Simulation summary

a-GaZnO (Ga:Zn = 2:1), Ga atom (with a share of the trapped electrons; neighbours O at 1.90, 1.95 and 1.95 Å; nearest metal Ga at 2.50 Å; 1.09 Å from the defect) at an O vacancy with one H 3.0 Å away (charge -1; as H on metal; the missing O was bonded to 2 Ga and 2 Zn; the metals nearest to the vacant site are Ga at 1.1 Å, Ga at 1.7 Å, Zn at 2.5 Å, Ga at 3.2 Å and Zn at 3.4 Å) by LAK on r2SCAN geometries (remark: such values missed their lab check; a learned potential made the glass; metals trap two of the electrons; includes a lasting rearrangement of the glass) => ⁷¹Ga quadrupole coupling C_Q (eQV_zz/h) -27.1 MHz, quadrupolar asymmetry 0.61
amorphous In-Ga oxide (In:Ga = 1:2), Ga atom (bonded to 5 O; 2.85 Å from the defect) at an O vacancy holding two H (charge +2; as one H on metal and a hydroxyl; the missing O was bonded to 3 Ga; nearest metals Ga at 1.8 Å, Ga at 2.3 Å, Ga at 2.7 Å, Ga at 3.0 Å and Ga at 3.0 Å) by HSE06 on r2SCAN geometries (remark: such values missed their lab check; a learned potential made the glass) => ⁷¹Ga quadrupole coupling C_Q (eQV_zz/h) -11.0 MHz
amorphous form of Ga₂O₃, Ga atom (bonded to 4 O at 1.83 to 1.87 Å) (the higher in coupling of 2 such), pristine structure from quench run 6 by r2SCAN with semicore states (remark: such values missed their lab check; a learned potential made the glass) => ⁷¹Ga quadrupole coupling C_Q (eQV_zz/h) -13.6 MHz
amorphous In-Ga-Zn-O (In:Ga:Zn = 1:4:1), Ga atom (bonded to 5 O; 3.52 Å from the defect) at an O vacancy (charge 0; the missing O was bonded to 1 In, 2 Ga and 1 Zn; nearest metals Ga at 1.5 Å, Zn at 1.8 Å, In at 2.3 Å, Ga at 2.8 Å and Zn at 3.1 Å) by HSE06 on r2SCAN geometries (remark: such values missed their lab check; a learned potential made the glass) => ⁷¹Ga quadrupole coupling C_Q (eQV_zz/h) 12.5 MHz
amorphous In-Ga-Zn-O (In:Ga:Zn = 2:3:1), Ga atom (bonded to 4 O; 3.68 Å from the defect) at an O vacancy with one H 3.0 Å away (charge -1; as H on metal; the missing O was bonded to 2 Ga and 1 Zn; the metals nearest to the vacant site are Zn at 1.8 Å, In at 2.0 Å, In at 2.5 Å, Ga at 3.3 Å and Ga at 3.5 Å) by LAK on r2SCAN geometries (remark: such values missed their lab check; a learned potential made the glass; metals trap two of the electrons, and in HSE06 such forms are almost never as stable as charge +1; includes a lasting rearrangement of the glass) => ⁷¹Ga quadrupole coupling C_Q (eQV_zz/h) -16.5 MHz
a-GaZnO (Ga:Zn = 5:1), Ga atom (bonded to 4 O at 1.84 to 1.88 Å), pristine structure from quench run 5 by LAK on r2SCAN geometries (remark: such values missed their lab check; a learned potential made the glass) => ⁷¹Ga quadrupole coupling C_Q (eQV_zz/h) -11.3 MHz